First-principles data

CaMg14Nb (space group P-6m2), +1.6% biaxial strain in the (0001) plane; PBEsol; calculated electronic band gap: 0.0 eV
chalcopyrite AGSe, fixed NaGaSe2 cell; HSEsol; calculated electronic band gap: 1.0 eV [measured: unstrained AgGaSe2 (chalcopyrite, I-42d): band gap = 1.8 eV (298 K, direct)]
AgBS2 (space group I-42d, #122); HSE06@PBE; calculated electronic band gap: 3.1 eV
Cs2Ag2TiSe4 (space group P42/mcm, #132), fixed Cs2Ag2TiS4 cell; LDA; calculated electronic band gap: 1.0 eV
TiSnWSe6 (space group Cm, #8); PBE+D3(BJ); calculated electronic band gap: 0.0 eV
BaCaZr2O6 (space group Amm2); PBE; calculated electronic band gap: 3.4 eV
YSc2N3 (space group P-3m1, #164), -2% equibiaxial strain in (10-10); LDA; calculated electronic band gap: 0.0 eV
InSc2BN4 (space group P3m1); PBE; calculated electronic band gap: 1.0 eV